Computed values

Crystal & System & Functional & Remark & Migration barrier of the Si self-interstitial (along [1-10]) [eV] & Migration barrier of the Si self-interstitial (along [11-2]) [eV] \\
\hline
Si self-diffusion along the Σ3 (111)[1-10] symmetric tilt grain boundary in diamond-cubic Si & net charge 0 e & PBEsol & not checked against measurements; a filled level lies in the conduction band, so the defect's own charge may not be the cell's & 0.14 & 0.14 \\